DFT results

* β-Ga2O3, fluorine substituting for oxygen complexed with nitrogen substituting for oxygen, charge +1, spin 1/2, on the O site with 3 Ga at a mean 1.91 Å and the O site with 3 Ga at a mean 1.87 Å, about C1 symmetry, nucleus: Ga with 3 O at 1.83 to 1.86 Å and 1 N at 1.90 Å, 1.9 Å from the atom with the most spin: DD-PBE0 on HSE06 geometries ⁶⁹Ga quadrupolar coupling constant C_Q 13.9 MHz, spin density integrated over the atom's Voronoi cell -0.002 electrons
* GaInO4Zn [P2/m, No. 10], magnesium substituting for zinc complexed with the fluorine interstitial, Ga and Zn ordered in rows, charge 0, spin 1/2, about C1 symmetry, nucleus: Ga with 4 O at 1.81 to 1.86 Å, 1.81 Å from the atom with the most spin: PBEsol on HSE06 geometries (remark: a lower, rearranged state exists) ⁶⁹Ga quadrupolar coupling constant C_Q -11.3 MHz, spin density integrated over the atom's Voronoi cell -0.005 electrons